DFT results

compound & method & remark & E_segr vs the same defect in bulk NiSi (<0 = bound) [eV] \\
\hline
diffusion of the pair of substitutional B and a vacancy on Si sites along the (011) twin boundary in MnP-type NiSi & DFT-PBEsol & not checked against measurements & -0.49 \\